Simulation summary

Bi2CaO9Sb2 (Fmm2)
functional: r²SCAN
net magnetic moment: 0.00 μB/atom

Li2BC (R-3m)
functional: r²SCAN+rVV10
net magnetic moment: 0.00 μB/atom

Na2SnO2 (P212121)
functional: r²SCAN+rVV10
net magnetic moment: 0.00 μB/atom

alpha-AlLiO2
functional: r²SCANh
net magnetic moment: 0.00 μB/atom